{"formula": "CsSH", "sg": "I4/m", "xc": "r2SCAN+rVV10", "hydrogen electric field gradient (V_zz) [×10²¹ V/m²]": 2.00, "H quadrupolar asymmetry parameter η_Q": 0.01, "size of the H NMR quadrupolar coupling C_Q [MHz]": 0.138, "highest NQR transition frequency for H [MHz]": 0.104, "sulfur electric field gradient (V_zz) [×10²¹ V/m²]": 17.4, "S quadrupolar asymmetry parameter η_Q": 0.06}